AMSET (on r2SCAN's bands) run on BeGeAsP (Cc, #9) finished: μe in the photovoltaic cell = 662.1 cm²/Vs, μp in the cell = 615.5 cm²/Vs